First-principles data

Formula & Space group & Case & Method & Gold Bader net charge at a total defect charge of -1 [e] \\
\hline
MgZnSe$_2$ & #115 & Au at the Mg position, chemically ordered alloy & r²SCAN+rVV10 & -0.01 \\